Simulation summary

r2SCAN predicts that the (201) surface of Th4Ge3Sb (space group Cmmm) has a workfunction of 3.7 eV.
r2SCAN+D4 predicts that the (0001) surface of ZrBr (zirconium monobromide) (space group R-3m) has a workfunction of 3.4 eV.
r2SCAN gives the (201) surface of Gd3InSi (space group Cmmm) a workfunction of 3.5 eV.
In experiments on TiB2 (P6/mmm), the work function is 4.08 eV (extrapolated to 0 K from linear high-temperature dependence). PBEsol predicts that the (10-12) surface of hexagonal titanium diboride has a workfunction of 4.1 eV.
r2SCAN+rVV10 gives the (01-15) surface of η-Hf3N2 (space group R-3m) a workfunction of 3.4 eV.
r2SCAN gives the (111) surface of Sc2PdAg (space group Fm-3m) a workfunction of 3.2 eV.
r2SCAN gives the (110) surface of Y2HgTl (space group Fm-3m) a workfunction of 3.6 eV.
r2SCAN gives the (001) surface of Ba2PdCu (space group Pmmn) (differently terminated) a workfunction of 2.0 eV.
r2SCAN gives the (110) surface of Ni21Sb2P6 (space group Fm-3m) (NM calculation) a workfunction of 5.0 eV.
r2SCAN predicts that the (201) surface of Fe2RhB2 (space group P4/mbm) has a workfunction of 5.0 eV.
r2SCAN+rVV10 gives the (110) surface of AgCdSb (space group F-43m) a workfunction of 4.6 eV.
r2SCAN predicts that the (110) surface of RuIr7 (space group Fm-3m) has a workfunction of 5.1 eV.
r2SCAN gives the (110) surface of Ba3Ag4Cd4 (space group Immm) a workfunction of 2.6 eV.
r2SCAN gives the (102) surface of Ta5Nb3 (space group P4/mmm) a workfunction of 4.0 eV.
r2SCAN gives the (001) surface of Nd2Ni2Al (space group Immm) (NM calculation) a workfunction of 2.2 eV.
r2SCAN gives the (10-1) surface of VFeAs2 (space group P21/m) a workfunction of 4.8 eV.
r2SCAN predicts that the (11-20) surface of PtPb (space group P63/mmc) has a workfunction of 4.3 eV.
r2SCAN gives the (01-14) surface of Sc3AgGa2 (space group P-3m1) a workfunction of 4.0 eV.
r2SCAN+rVV10 predicts that the (111) surface of Ba5In2O2 (space group C2/m) has a workfunction of 2.1 eV.
r2SCAN gives the (331) surface of Ta2VOs (space group Fm-3m) a workfunction of 4.2 eV.
r2SCAN gives the (201) surface of TiNb4C4 (space group C2/m) a workfunction of 3.6 eV.
r2SCAN predicts that the (113) surface of Nb3Pd (space group Cmmm) has a workfunction of 4.3 eV.
r2SCAN+rVV10 predicts that the (0001) surface of 2H-niobium ditelluride (space group P63/mmc) has a workfunction of 5.2 eV.
r2SCAN predicts that the (111) surface of Ti12SnSb3 (space group Pmmm) has a workfunction of 3.7 eV.